Computed values

We ran DFT-r2SCAN on TiNiAl2 [I4/mmm] (under uniaxial strain of +1.5% in the [001] direction) (remark: doubtful) and found that its energy difference ΔE with respect to the unstrained lattice is -0.293 meV/atom and its applied uniaxial stress (σ > 0 for tension) is -0.625 GPa.
We ran rev-vdW-DF2 on Ge2Bi2Te5 [R3m] ((0001) in-plane biaxial strain of +2.25%, no out-of-plane cell relaxation) and found that its energy difference ΔE with respect to the unstrained lattice is 7.277 meV/atom and its average in-plane stress (tensile positive) is 1.760 GPa.
We ran SevenNet-0 (machine-learned potential) on Mg4Zn3O7 [R-3m] (under uniaxial strain of -1.5% in the [1-100] direction) and found that its energy difference ΔE with respect to the unstrained lattice is 1.418 meV/atom and its applied uniaxial stress (σ > 0 for tension) is -3.097 GPa.
We ran MACE-MPA-0 (machine-learned potential) on In2NAs [R3m] ((0001) biaxial strain, ε = +1.6%) and found that its energy difference ΔE with respect to the unstrained lattice is 4.111 meV/atom and its average in-plane stress (tensile positive) is 1.818 GPa.
When CaMg2Sb2 [P-3m1] ((0001) biaxial strain, ε = +1.5%) is calculated with DFT (LDA), the energy difference ΔE with respect to the unstrained lattice is 3.933 meV/atom and the average in-plane stress (tensile positive) is 1.509 GPa.
We ran DFT-r2SCAN on KLaSiS4 [P21/m] (-1.5% uniaxial strain along [100]) and found that its energy difference ΔE with respect to the unstrained lattice is 0.849 meV/atom and its applied uniaxial stress (σ > 0 for tension) is -0.644 GPa.
When CoNiAl2 [P4/mmm] ((001) in-plane biaxial strain of +3%, no out-of-plane cell relaxation) is calculated with DFT-PBEsol (remark: doubtful), the energy difference ΔE with respect to the unstrained lattice is 20.22 meV/atom.
When Li2BiSbO6 [R3] ((0001) biaxial strain, ε = +1.6%) is calculated with DFT-PBEsol, the energy difference ΔE with respect to the unstrained lattice is 4.675 meV/atom and the average in-plane stress (tensile positive) is 4.218 GPa.
We ran Stillinger-Weber (force field) on Cd6S3Se2Te [P31m] (under uniaxial strain of -3% in the [1-100] direction) and found that its energy difference ΔE with respect to the unstrained lattice is 6.791 meV/atom and its applied uniaxial stress (σ > 0 for tension) is -2.670 GPa.
We ran SevenNet-l3i5 (machine-learned potential) on CsCl-type ScRu (under uniaxial strain of -3% in the [110] direction) and found that its energy difference ΔE with respect to the unstrained lattice is 4.808 meV/atom and its applied uniaxial stress (σ > 0 for tension) is -3.034 GPa.
When Al6P5As [P3m1] ((0001) in-plane biaxial strain of +2%, no out-of-plane cell relaxation) is calculated with CHGNet 0.3.0 (machine-learned potential), the energy difference ΔE with respect to the unstrained lattice is 8.388 meV/atom and the average in-plane stress (tensile positive) is 2.980 GPa.
We ran MACE-MPA-0 (machine-learned potential) on Na4MoWO8 [F-43m] (-1.2% uniaxial strain along [110]) and found that its energy difference ΔE with respect to the unstrained lattice is 0.469 meV/atom and its applied uniaxial stress (σ > 0 for tension) is -0.895 GPa.
We ran MACE-MPA-0 (machine-learned potential) on Zn2Al5 [C2/m] ((001) biaxial strain, ε = -3%) and found that its energy difference ΔE with respect to the unstrained lattice is 8.863 meV/atom and its average in-plane stress (tensile positive) is -3.095 GPa.
We ran PET-MAD-S 1.6+D3(BJ) (machine-learned potential) on alpha-Si3N4 [P31c] (+2.4% biaxial strain in the (11-20) plane) and found that its energy difference ΔE with respect to the unstrained lattice is 17.08 meV/atom and its average in-plane stress (tensile positive) is 10.79 GPa.
We ran PET-MAD-S 1.6 (machine-learned potential) on ZrGeO4 [R-3m] (+2.4% shear strain between [1-100] and [0001]) and found that its energy difference ΔE with respect to the unstrained lattice is 0.331 meV/atom and its σ_shear is 0.356 GPa.
We ran PET-OMat-S (machine-learned potential) on Au2CuSn3 [P-3m1] (+1.5% strain along [0001], no Poisson relaxation) and found that its energy difference ΔE with respect to the unstrained lattice is 1.930 meV/atom and its applied uniaxial stress (σ > 0 for tension) is 1.803 GPa.
When Zr7P4O8 [P-1] (under uniaxial strain of +1.5% in the [010] direction) is calculated with DFT-PBEsol, the energy difference ΔE with respect to the unstrained lattice is 1.004 meV/atom and the applied uniaxial stress (σ > 0 for tension) is 1.479 GPa.
We ran PET-OMat-S+D3(BJ) (machine-learned potential) on a freestanding sheet of ScSbSe2Te (+2% in-plane biaxial strain) and found that its energy difference ΔE with respect to the unstrained lattice is 5.301 meV/atom and its avg. in-plane σ_2D (tension > 0) is 1.492 N/m.
We ran PET-OMat-S (machine-learned potential) on InGaAlN3 [P3m1] ((11-20) biaxial strain, ε = +0.75%) and found that its energy difference ΔE with respect to the unstrained lattice is 1.568 meV/atom and its average in-plane stress (tensile positive) is 3.203 GPa.
When MgCd4Se5 [I-4m2] (+2% strain along [110], no Poisson relaxation) is calculated with DFT-PBEsol, the energy difference ΔE with respect to the unstrained lattice is 1.815 meV/atom and the applied uniaxial stress (σ > 0 for tension) is 1.246 GPa.
When MgZn7O8 [Pm] (-0.5% uniaxial strain along [001]) is calculated with rigid-ion Morse (force field), the energy difference ΔE with respect to the unstrained lattice is 0.093 meV/atom and the applied uniaxial stress (σ > 0 for tension) is -0.512 GPa.
We ran MACE-MPA-0 (machine-learned potential) on GeSi2N4 [Cc] (under uniaxial strain of -2% in the [001] direction) and found that its energy difference ΔE with respect to the unstrained lattice is 5.735 meV/atom and its applied uniaxial stress (σ > 0 for tension) is -8.944 GPa.
We ran CHGNet 0.3.0 (machine-learned potential) on Y3Ni13B2 [P6/mmm] ((0001) biaxial strain, ε = +1.5%) and found that its energy difference ΔE with respect to the unstrained lattice is 3.105 meV/atom and its average in-plane stress (tensile positive) is 2.502 GPa.
We ran MACE-MPA-0 (machine-learned potential) on AuCuMn2Sb2 [Cm] (under uniaxial strain of -0.5% in the [001] direction) and found that its energy difference ΔE with respect to the unstrained lattice is 0.083 meV/atom and its applied uniaxial stress (σ > 0 for tension) is -0.257 GPa.